{"formula": "HfNbCN", "sg": "P4/mmm, tetragonal", "xc": "DFT-PBE", "crystal density [g cm⁻³]": 10.69, "E_hull (compound itself excluded from the hull) [meV atom⁻¹]": 33, "cohesive energy (E_coh) [eV per atom]": 7.72, "density of states at the Fermi energy [per eV per atom]": 0.37}